DFT results

At the r2SCAN meta-GGA level, ZnGa2S4 (zinc thiogallate) (No. 111) shows an elastic shear modulus of 35 GPa and an E of 87 GPa.
At the r2SCAN+U level, RuWO4 (No. 18) shows an elastic shear modulus of 137 GPa and an E of 348 GPa.
At the r2SCAN meta-GGA level, Fe2GaCrO6 (Cm) shows an elastic shear modulus of 69 GPa and an E of 184 GPa.
At the r2SCAN meta-GGA level, MnCrHf4Nb2N6 (No. 99) shows an elastic shear modulus of 144 GPa and an E of 359 GPa.